First-principles data

PET-MAD-S 1.6 (machine-learned potential) run on LaRh₂Zn₃ in P6/mmm (remark: without LO-TO splitting) finished: top zone-centre optical mode = 236 cm^-1
r2SCAN run on LaY₃Pd₄O₁₀ in Pm, +1.2% biaxial strain parallel to (001) finished: lattice parameter a = 6.555 Å, unit cell dimension b = 5.577 Å, lattice constant c = 6.399 Å, ρ_calc = 7.038 g cm⁻³, mean nearest-neighbour (NN) spacing = 2.099 Å, minimum first-shell coordination distance d_min of Pd = 2.014 Å
r2SCAN run on Cs₄BeSb₂ in R3̄m finished: average electron effective mass = 0.33 m_0
rVV10 run on LaMnAs in P4/nmm finished: mean atomic volume = 21 Å3/atom